CdTe (cadmium telluride) (#61), (010) slab, film thickness 18.4 Å
functional: HISS+SOC
calculated E_gap: 2.0 eV
experimental value: bulk CdTe (F-43m): band gap = 1.56 eV (0 K)

Ti5TaAl2C4 (#164), neutral vacant Ta site (VTa), supercell of 48 atoms
functional: GAM
DOS within ~0.4 eV of EF: 0.294 states/eV per atom

(100) AgCuHgSiS4 surface (#82), film thickness 11.0 Å
functional: r2SCAN meta-GGA
⟨dNN⟩: 2.248 angstrom
film thickness t from the outermost nuclear positions: 10.81 angstrom
shortest interatomic distance: 2.079 angstrom

A-site-ordered perovskite YMn3Al4O12, Cd atom occupying a Mn lattice site (CdMn), site fraction 1/6
functional: HSE06 hybrid DFT
remark: not the ground state; doubtful
calculated largest energy gap near the Fermi level: 2.871 eV
calculated E_gap (HOMO-LUMO): 0.829 eV
total spin moment ms of the cell: 19 μ_B

Si4C (#5), As atom occupying a Si lattice site (AsSi) (site 4 of 5), site fraction 1/32
functional: PET-OMAD-S+D3(BJ) (machine-learned potential)
energy of substitution: 1.4 eV

HfZrCS (#187), Ge atom occupying a C lattice site (GeC), site fraction 1/8
functional: r2SCAN meta-GGA
energy of substitution: 2.7 eV

MgGeN2 (magnesium germanium nitride) (#122), (110) slab, film thickness 10.0 Å
functional: rev-vdW-DF2
electron affinity (EA): 3.7 eV

RaCd2As2 (#164), Si atom occupying an As lattice site (SiAs), with 16.7% silicon
functional: HSE06 hybrid DFT
calculated largest energy gap near the Fermi level: 0.487 eV
calculated E_gap (HOMO-LUMO): 0.000 eV

CrPd5Te (P4/mmm), I substituting for Te, 1 in 4
functional: MGGAC
remark: not the ground state
DOS within ~0.4 eV of EF: 0.751 states/eV per atom
spin polarization around the Fermi energy: 53.71 %
total spin moment ms of the cell: 16.04 μ_B
max. atomic spin moment ms: 3.691 μ_B

In3Ga2As3Sb2 (#44)
functional: r2SCAN+D3(BJ)
remark: doubtful: it includes the strain energy of another functional's geometry
enthalpy of formation: -0.3 eV per atom

CdZn3Se2Te2 (Cm)
functional: HSE06 hybrid DFT
calculated E_gap: 1.5 eV

MnTeMoO6, S substituting for O (3-fold site) in a sheet, 1 in 24
functional: r2SCAN meta-GGA
remark: not the ground state; doubtful
valence band maximum below the vacuum level: 6.2 eV